DFT results

Cd2(CN2)F2 in P2/m | PBEsol | rise of pressure for each kelvin at fixed volume and 300 K by PBEsol 0.93 MPa/K
CaLu2O4 in Fd-3m | PBEsol | rise of pressure for each kelvin at fixed volume and 300 K by PBEsol 2.51 MPa/K